Calculated properties

Task: estimate the r²SCAN ΔSCF result for a Ga atom (neighbours O at 1.89, 1.93, 1.95, 2.01 and 2.28 Å; H at 1.77 Å; nearest metal Ga at 2.97 Å; 1.77 Å from the defect) at interstitial H (charge -1; as H on metal; nearest metals Ga at 1.8 Å, In at 1.9 Å, Ga at 2.2 Å, Ga at 3.2 Å and Ga at 3.3 Å) in amorphous In-Ga-Zn oxide (In:Ga:Zn = 1:4:1) (remark: not checked against measurements; a learned potential made the glass; usually not the lowest form at this charge; includes a lasting rearrangement of the glass; without the cell's charged background, about 0.2 eV higher per unit of positive charge).
Answer: XPS chemical shift ΔEb of the Ga 2p level relative to its mean in the defect-free film -0.34 eV

Task: estimate the HSE06 ΔSCF on r²SCAN geometries result for the (O_P + N_P) complex in gallium phosphide (charge +1, atom: Ga with 1 N at 1.96 Å and 2 P at 2.34 Å, 2.0 Å from the defect) (remark: such values missed their lab check, which had only other elements; one k-point can split like atoms by about 0.3 eV).
Answer: Ga 2p XPS chemical shift relative to the defect-free host 1.29 eV

Q: What does LAK ΔSCF on r²SCAN geometries give for a Ga atom (neighbours O at 1.83, 1.83 and 1.84 Å; H at 1.68 Å; nearest metal Ga at 3.00 Å; 1.68 Å from the defect) at an O vacancy holding two H (charge +2; as one H on metal and a hydroxyl; the missing O was bonded to 3 Ga; nearest metals Ga at 2.0 Å, Ga at 2.1 Å, Ga at 2.3 Å, Ga at 2.8 Å and Ga at 3.1 Å) in a-InGaO (In:Ga = 1:2) (remark: not checked against measurements; a learned potential made the glass; without the cell's charged background, about 0.2 eV higher per unit of positive charge)?
A: The XPS chemical shift ΔEb of the Ga 2p level relative to its mean in the defect-free film is 0.34 eV.

Task: estimate the HSE06 ΔSCF on r²SCAN geometries result for the (H_i + Sc_Ga) complex in gallium nitride (charge +1, atom: Ga with 4 N at 1.91 to 2.05 Å, 2.1 Å from the defect) (remark: such values missed their lab check, which had only other elements).
Answer: Ga 2p XPS chemical shift relative to the defect-free host 0.82 eV

Task: estimate the LAK ΔSCF on r²SCAN geometries result for a Ga atom (with a share of the trapped electrons; neighbours O at 1.89, 1.94 and 1.95 Å; nearest metal In at 2.81 Å; 1.81 Å from the defect) at an O vacancy with one H 3.9 Å away (charge -1; as H on metal; the missing O was bonded to 1 In, 2 Ga and 1 Zn; the metals nearest to the vacant site are Ga at 1.8 Å, In at 2.0 Å, In at 2.2 Å, Zn at 2.5 Å and In at 3.2 Å) in amorphous oxide with a metal composition of In:Ga:Zn = 1:2:1 (remark: not checked against measurements; a learned potential made the glass; the structure isn't a minimum in HSE06; metals trap two of the electrons, and in HSE06 such forms are almost never as stable as charge +1; without the cell's charged background, about 0.2 eV higher per unit of positive charge).
Answer: XPS chemical shift ΔEb of the Ga 2p level relative to its mean in the defect-free film -0.83 eV

Task: estimate the PBEsol ΔSCF on r²SCAN geometries result for an Ir_Ga center in beta-gallium oxide (charge 0, on the Ga site with 6 O at 1.94 to 2.07 Å, atom: Ga with 6 O at 1.93 to 2.06 Å, 3.1 Å from the defect) (remark: such values missed their lab check, which had only other elements).
Answer: gallium 2p core-electron binding energy minus its value at the same site in the defect-free lattice -0.15 eV and Ga 2p core-level binding energy shift relative to the average over Ga sites in the perfect crystal -0.21 eV

Q: What does r²SCAN ΔSCF give for a Ga atom (with a share of the trapped electrons; neighbours O at 1.87, 1.89 and 1.89 Å; nearest metal Zn at 2.41 Å; 1.49 Å from the defect) at an O vacancy with one H 2.3 Å away (charge -1; as H on metal; the missing O was bonded to 1 Ga and 3 Zn; the metals nearest to the vacant site are Zn at 1.3 Å, Ga at 1.5 Å, Zn at 2.0 Å, Zn at 2.4 Å and Zn at 3.5 Å) in a-GaZnO (Ga:Zn = 1:5) (remark: not checked against measurements; a learned potential made the glass; metals trap two of the electrons, and in HSE06 such forms are almost never as stable as charge +1; without the cell's charged background, about 0.2 eV higher per unit of positive charge)?
A: The XPS chemical shift ΔEb of the Ga 2p level relative to its mean in the defect-free film is -0.77 eV.

Q: What does HSE06 ΔSCF on r²SCAN geometries give for a Ga atom (neighbours O at 1.82, 1.84, 1.86 and 1.90 Å; nearest metal Ga at 3.02 Å; 2.58 Å from the defect) at interstitial H (charge +1; as a hydroxyl; nearest metals Ga at 2.4 Å, Zn at 2.5 Å, Ga at 2.5 Å, Ga at 2.6 Å and Zn at 3.3 Å) in amorphous Ga-Zn oxide (Ga:Zn = 2:1) (remark: not checked against measurements; a learned potential made the glass; without the cell's charged background, about 0.2 eV higher per unit of positive charge)?
A: The XPS chemical shift ΔEb of the Ga 2p level relative to its mean in the defect-free film is 0.77 eV.

Task: estimate the HSE06 ΔSCF on r²SCAN geometries result for a Ga atom (neighbours O at 1.88, 1.88, 1.94, 1.96 and 2.10 Å; nearest metal Zn at 2.73 Å; 2.7 Å from the defect) at interstitial H (charge +1; as a hydroxyl; nearest metals Zn at 2.3 Å, Zn at 2.5 Å, Ga at 2.7 Å, Ga at 3.0 Å and In at 3.0 Å) in a-InGaZnO4 model prepared by cooling at 270 K/ps (remark: not checked against measurements; a learned potential made the glass; without the cell's charged background, about 0.2 eV higher per unit of positive charge).
Answer: XPS chemical shift ΔEb of the Ga 2p level relative to its mean in the defect-free film 0.49 eV

Task: estimate the LAK ΔSCF on r²SCAN geometries result for a Ga atom (neighbours O at 1.83, 1.84, 1.86 and 1.87 Å; nearest metal Ga at 2.88 Å; 2.1 Å from the defect) at an O vacancy (charge +2; the missing O was bonded to 4 Ga; nearest metals Ga at 2.0 Å, Ga at 2.1 Å, Ga at 2.3 Å, Ga at 2.4 Å and Ga at 3.6 Å) in a-GaZnO (Ga:Zn = 5:1) (remark: not checked against measurements; a learned potential made the glass; without the cell's charged background, about 0.2 eV higher per unit of positive charge).
Answer: XPS chemical shift ΔEb of the Ga 2p level relative to its mean in the defect-free film 0.57 eV

Q: What does PBEsol ΔSCF on HSE06 geometries give for a Ga atom (bonded to 4 N at 1.86 to 2.05 Å; 1.9 Å from the defect's centre; 1.5 Å into the GaN from the interface at the N face (000-1) of GaN) at an N dangling bond (backed by three Ga) (charge -1; 1.1 Å into the GaN from the interface at the N face (000-1) of GaN) in a stack of HfO2/GaN(0001) (remark: atoms' shifts narrowly missed their lab check; one small model of the interface)?
A: The shift in the gallium 2p core-electron binding energy from its mean inside the pristine GaN is -0.77 eV, the gallium 2p chemical shift excluding final-state screening, referred to the average photoemission line inside the GaN without the defect is -0.75 eV and the screening contribution to the Ga 2p core-level shift, referenced to the average inside the GaN without the defect is -0.02 eV.

Q: What does HSE06 ΔSCF on r²SCAN geometries give for N on As's site next to Sn on Ga's site in zinc-blende GaAs [F-43m] (charge -1, atom: Ga with 1 N at 1.93 Å and 3 As at 2.45 to 2.55 Å, 1.9 Å from the defect) (remark: such values missed their lab check, which had only other elements; one k-point can split like atoms by about 0.3 eV)?
A: The Ga 2p XPS chemical shift relative to the defect-free host is -0.26 eV.

Task: estimate the r²SCAN ΔSCF result for a Ga atom (neighbours O at 1.83, 1.84 and 1.90 Å; H at 1.61 Å; nearest metal Zn at 2.99 Å; 1.61 Å from the defect) at an O vacancy holding one H (charge +1; as H on metal; the missing O was bonded to 2 Ga and 2 Zn; nearest metals Zn at 1.8 Å, Ga at 1.9 Å, Ga at 2.4 Å, Zn at 2.4 Å and Ga at 3.5 Å) in amorphous oxide with a metal composition of In:Ga:Zn = 1:3:6 (remark: not checked against measurements; a learned potential made the glass; without the cell's charged background, about 0.2 eV higher per unit of positive charge).
Answer: XPS chemical shift ΔEb of the Ga 2p level relative to its mean in the defect-free film 0.54 eV

Task: estimate the PBEsol ΔSCF on r²SCAN geometries result for the (Ga_Ge + Bi_Ge) complex in germanium (at the measured lattice, charge 0, atom: Ga with 3 Ge at 2.40 Å and 1 Bi at 2.68 Å, part of the defect) (remark: such values missed their lab check, which had only other elements; one k-point can split like atoms by about 0.3 eV).
Answer: Ga 2p BE shift referenced to the gallium-on-germanium defect with charge -1 0.41 eV

Q: What does r²SCAN ΔSCF give for a Ga atom (neighbours O at 1.84, 1.87, 1.88 and 1.88 Å; nearest metal Zn at 2.87 Å; 2.49 Å from the defect) at interstitial H (charge +1; as a hydroxyl; nearest metals Zn at 2.3 Å, Zn at 2.4 Å, Ga at 2.5 Å, Zn at 2.8 Å and Zn at 3.0 Å) in amorphous Ga-Zn oxide (Ga:Zn = 1:2) (remark: not checked against measurements; a learned potential made the glass; without the cell's charged background, about 0.2 eV higher per unit of positive charge)?
A: The XPS chemical shift ΔEb of the Ga 2p level relative to its mean in the defect-free film is 0.37 eV.

Task: estimate the HSE06 ΔSCF on r²SCAN geometries result for a Ga atom (neighbours O at 1.82, 1.86 and 2.01 Å; H at 1.52 Å; nearest metal Ga at 2.97 Å; 1.52 Å from the defect) at interstitial H (charge -1; as H on metal; nearest metals Ga at 1.5 Å, Ga at 2.2 Å, Ga at 2.6 Å, Ga at 3.2 Å and Ga at 3.3 Å) in a-InGaO (In:Ga = 1:5) (remark: not checked against measurements; a learned potential made the glass; usually not the lowest form at this charge; without the cell's charged background, about 0.2 eV higher per unit of positive charge).
Answer: XPS chemical shift ΔEb of the Ga 2p level relative to its mean in the defect-free film -0.60 eV

Task: estimate the HSE06 ΔSCF on r²SCAN geometries result for a Ga atom (with a share of the trapped electrons; neighbours O at 1.88, 1.89 and 1.98 Å; nearest metal Ga at 2.60 Å; 1.68 Å from the defect) at an O vacancy (charge 0; the missing O was bonded to 1 In and 2 Ga; nearest metals Ga at 1.5 Å, Ga at 1.7 Å, In at 2.7 Å, Ga at 3.3 Å and Zn at 3.6 Å) in amorphous oxide with a metal composition of In:Ga:Zn = 3:2:1 (remark: not checked against measurements; a learned potential made the glass).
Answer: XPS chemical shift ΔEb of the Ga 2p level relative to its mean in the defect-free film -0.41 eV

Task: estimate the HSE06 ΔSCF on r²SCAN geometries result for a Ga atom (neighbours O at 1.84, 1.86, 1.87 and 1.94 Å; H at 1.89 Å; nearest metal In at 3.02 Å; 1.89 Å from the defect) at interstitial H (charge -1; as H on metal; nearest metals Ga at 1.9 Å, Ga at 2.0 Å, In at 2.0 Å, Zn at 2.6 Å and In at 3.3 Å) in amorphous oxide with a metal composition of In:Ga:Zn = 2:3:1 (remark: not checked against measurements; a learned potential made the glass; usually not the lowest form at this charge; without the cell's charged background, about 0.2 eV higher per unit of positive charge).
Answer: XPS chemical shift ΔEb of the Ga 2p level relative to its mean in the defect-free film 0.02 eV

Task: estimate the LAK ΔSCF on r²SCAN geometries result for a Ga atom (neighbours O at 1.82, 1.83, 1.85 and 1.88 Å; nearest metal Zn at 2.83 Å) in a-GaZnO (Ga:Zn = 1:1) (quenched, defect-free, sample ID 7) (remark: not checked against measurements; a learned potential made the glass).
Answer: XPS chemical shift ΔEb of the Ga 2p level relative to its mean in the defect-free film 0.04 eV

Q: What does HSE06 ΔSCF on r²SCAN geometries give for the (Si_In + Ga_In) complex in bixbyite indium oxide (charge +1, on the In site with 6 O at 2.13 to 2.23 Å, atom: Ga with 5 O at 1.91 to 2.18 Å, part of the defect) (remark: such values missed their lab check, which had only other elements)?
A: The Ga 2p BE shift referenced to the gallium-on-indium defect with charge 0 is 0.26 eV.

Task: estimate the HSE06 ΔSCF on r²SCAN geometries result for the metal atom (of those within 4 Å) whose 1s level changes most at an O vacancy (charge +2) in a-InGaO (In:Ga = 1:1) (remark: not checked against measurements; a learned potential made the glass; without the cell's charged background, about 0.2 eV higher per unit of positive charge; some sites include a lasting rearrangement of the glass).
Answer: average Ga 2p binding energy shift for 11 sites occupied by Ga, with respect to the Ga average in the defect-free film 0.12 eV, Ga 2p XPS binding-energy shift from the element's average in the defect-free film (lowest of 11 sites occupied by Ga) -0.71 eV, Ga 2p core-level binding energy shift relative to the Ga average in the defect-free film (maximum over 11 sites where the atom is Ga) 0.81 eV, mean Ga 2p core-level binding-energy shift over the 5 sites bonded to 4 O (relative to the Ga mean in the defect-free film) 0.47 eV and mean Ga 2p core-level binding-energy shift over the 6 sites bonded to 5 O (relative to the Ga mean in the defect-free film) -0.17 eV

Task: estimate the r²SCAN ΔSCF on HSE06 geometries result for a Ga atom (bonded to 4 O at 1.93 to 2.12 Å; 1.5 Å from the defect's centre; 1.8 Å into the amorphous InGaZnO4 from the interface) at an O vacancy (charge 0; 0.9 Å into the amorphous InGaZnO4 from the interface) in a stack of amorphous HfO2/amorphous InGaZnO4 heterostructure (remark: atoms' shifts narrowly missed their lab check; one small model of the interface).
Answer: XPS binding-energy shift of Ga 2p from the same atom's defect-free value -0.46 eV

Q: What does r²SCAN ΔSCF give for a Ga atom (neighbours O at 1.82, 1.83, 1.88 and 1.94 Å; nearest metal In at 3.03 Å) in a-InGaO (In:Ga = 3:1) (quenched, defect-free, sample ID 8) (remark: not checked against measurements; a learned potential made the glass)?
A: The XPS chemical shift ΔEb of the Ga 2p level relative to its mean in the defect-free film is 0.20 eV.

Q: What does PBEsol ΔSCF on HSE06 geometries give for a Ga atom (bonded to 3 N at 1.97 to 2.10 Å and 1 Ga at 2.67 Å; 1.8 Å from the defect's centre; 6.4 Å into the GaN from the interface at the Ga face (0001) of GaN) at an N vacancy (charge -1; 6.2 Å into the GaN from the interface at the N face (000-1) of GaN) in a stack of coherently strained Al0.25Ga0.75N on GaN(0001) (remark: atoms' shifts narrowly missed their lab check; one small model of the interface; the alloy is an ordered stand-in)?
A: The shift in the gallium 2p core-electron binding energy from its mean inside the pristine GaN is -0.78 eV, the gallium 2p chemical shift excluding final-state screening, referred to the average photoemission line inside the GaN without the defect is -0.25 eV and the screening contribution to the Ga 2p core-level shift, referenced to the average inside the GaN without the defect is -0.53 eV.

Q: What does PBEsol ΔSCF on HSE06 geometries give for a Ga atom (bonded to 4 O at 1.83 to 1.90 Å; 3.0 Å from the defect's centre; 3.5 Å into the amorphous InGaZn4O7 from the interface) at an O vacancy (charge +2; 1.0 Å into the amorphous InGaZn4O7 from the interface) in a stack of amorphous Al2O3/amorphous InGaZn4O7 heterostructure (remark: atoms' shifts narrowly missed their lab check; one small model of the interface; includes a wider rearrangement of the stack)?
A: The Ga 2p BE shift (reference: mean peak position inside the amorphous InGaZn4O7, defect absent) is 0.27 eV, the gallium 2p chemical shift excluding final-state screening, referred to the average photoemission line inside the amorphous InGaZn4O7 film without the defect is 0.31 eV and the Ga 2p CLS, screening part (ref. mean line inside defect-free a-InGaZn4O7) is -0.04 eV.

Q: What does PBEsol ΔSCF on r²SCAN geometries give for Ga on Si's site next to interstitial O in zinc-blende SiGe [F-43m] (an ordered alloy, charge -1, atom: Ga with 4 Ge at 2.39 to 2.42 Å, part of the defect) (remark: such values missed their lab check, which had only other elements; one k-point can split like atoms by about 0.3 eV)?
A: The Ga 2p BE shift referenced to the gallium-on-silicon defect with charge -1 is 0.03 eV.

Q: What does r²SCAN ΔSCF give for a Ga atom (neighbours O at 1.83, 1.83 and 1.94 Å; H at 1.55 Å; nearest metal Zn at 2.78 Å; 1.55 Å from the defect) at interstitial H (charge -1; as H on metal; nearest metals Ga at 1.6 Å, Zn at 2.3 Å, Zn at 2.4 Å, Ga at 2.7 Å and Zn at 3.1 Å) in amorphous oxide with a metal composition of In:Ga:Zn = 1:3:2 (remark: not checked against measurements; a learned potential made the glass; usually not the lowest form at this charge; without the cell's charged background, about 0.2 eV higher per unit of positive charge)?
A: The XPS chemical shift ΔEb of the Ga 2p level relative to its mean in the defect-free film is -0.15 eV.

Q: What does HSE06 ΔSCF on r²SCAN geometries give for the (v_Sb + v_Ga) complex in gallium antimonide (charge -2, atom: Ga with 4 Sb at 2.64 to 2.68 Å, 4.2 Å from the defect) (remark: such values missed their lab check, which had only other elements; one k-point can split like atoms by about 0.3 eV)?
A: The Ga 2p XPS chemical shift relative to the defect-free host is -0.60 eV.

Task: estimate the PBEsol ΔSCF on HSE06 geometries result for a Ga atom (bonded to 3 N at 1.93 to 1.97 Å; 1.9 Å from the defect's centre; 1.7 Å into the GaN from the interface at the N face (000-1) of GaN) at an N vacancy (charge +1; 0.9 Å into the GaN from the interface at the N face (000-1) of GaN) in a stack of Al2O3/GaN(0001) (remark: atoms' shifts narrowly missed their lab check; one small model of the interface; the glass has partly ordered).
Answer: XPS binding-energy shift of Ga 2p from the same atom's defect-free value 0.40 eV, initial-state contribution to the Ga 2p core-level shift relative to the same atom without the defect 0.80 eV and screening part of the defect-induced Ga 2p core-level shift (same atom, with vs. without the defect) -0.40 eV

Task: estimate the HSE06 ΔSCF on r²SCAN geometries result for a Ga atom (with a share of the trapped electrons; neighbours O at 1.93, 1.94 and 2.00 Å; nearest metal In at 2.66 Å; 2.24 Å from the defect) at an O vacancy holding one H (charge -1; as H on metal; the missing O was bonded to 2 In and 1 Ga; nearest metals In at 2.0 Å, Ga at 2.2 Å, In at 2.3 Å, In at 3.4 Å and Ga at 3.6 Å) in amorphous In-Ga-Zn oxide (In:Ga:Zn = 3:1:1) (remark: not checked against measurements; a learned potential made the glass; metals trap two of the electrons, and in HSE06 such forms are almost never as stable as charge +1; without the cell's charged background, about 0.2 eV higher per unit of positive charge).
Answer: XPS chemical shift ΔEb of the Ga 2p level relative to its mean in the defect-free film 0.13 eV

Q: What does PBEsol ΔSCF on HSE06 geometries give for a Ga atom (bonded to 2 N at 2.14 to 2.17 Å with an angle of 96°; 2.3 Å from the defect's centre; 0.2 Å into the GaN from the interface at the Ga face (0001) of GaN) at an N vacancy (charge -1; 1.3 Å into the GaN from the interface at the Ga face (0001) of GaN) in a stack of GaN/SiO2 heterostructure formed on the polar surfaces of GaN (remark: atoms' shifts narrowly missed their lab check; one small model of the interface; atoms move off their sites)?
A: The XPS binding-energy shift of Ga 2p from the same atom's defect-free value is -1.80 eV, the initial-state contribution to the Ga 2p core-level shift relative to the same atom without the defect is -1.68 eV and the screening part of the defect-induced Ga 2p core-level shift (same atom, with vs. without the defect) is -0.12 eV.

Task: estimate the r²SCAN ΔSCF on HSE06 geometries result for a Ga atom (bonded to 3 N at 1.97 to 2.02 Å; 1.9 Å from the defect's centre; 3.4 Å into the Al0.25Ga0.75N from the interface at the Ga face (0001) of Al0.25Ga0.75N) at an N vacancy (charge 0; spin moment 1 μB; 4.0 Å into the Al0.25Ga0.75N from the interface at the Ga face (0001) of Al0.25Ga0.75N) in a stack of Al2O3/Al0.25Ga0.75N(0001) (remark: atoms' shifts narrowly missed their lab check; one small model of the interface; the glass has partly ordered; the mean of any spin-split line).
Answer: shift in the gallium 2p core-electron binding energy from its mean inside the pristine Al0.25Ga0.75N -0.30 eV